crystal  space group  theory  remark  heat of formation [eV/atom]
SrYAu$_{2}$Zn$_{2}$  P-3m1  r2SCAN  -  -0.69
Sc$_{4}$CS$_{3}$  Cmmm  TM  doubtful: it includes the strain energy of another functional's geometry  -1.76
SrMg2PtSi  I4mm  r²SCAN+D3(BJ)  -  -0.65
MgZn$_{5}$SSe$_{5}$  Pm  SevenNet-l3i5+D3(BJ) (machine-learned potential)  -  -0.79
AlGaS$_{3}$  Cc  LDA  doubtful: it includes the strain energy of another functional's geometry  -0.95
Y$_{3}$AgZn$_{2}$  P4/mmm  WC  doubtful: it includes the strain energy of another functional's geometry  -0.33
Ta$_{6}$AuSb  P-4m2  HSE06  -  -0.12
V$_{2}$OH$_{4}$  C2/m  PBEsol  -  -0.59